Simulation summary

- the gas-phase ligand exchange ZrCl4 + GeH4 → ZrHCl3 + GeH3Cl: ωB97M-V//ωB97X-D3(BJ) κ_Eck at 100 °C for the highest-lying TS 1, κ_Eck at 200 °C for the highest-lying TS 1, κ_Eck at 300 °C for the highest-lying TS 1, κ_Eck at 400 °C for the highest-lying TS 1
- exchange reaction TiH(CH3)Cl2(g) + SiH4(g) → TiH2(CH3)Cl(g) + SiH3Cl(g): ωB97M-V//ωB97X-D3(BJ) κ_Eck at 100 °C for the highest-lying TS 1, κ_Eck at 200 °C for the highest-lying TS 1, κ_Eck at 300 °C for the highest-lying TS 1, κ_Eck at 400 °C for the highest-lying TS 1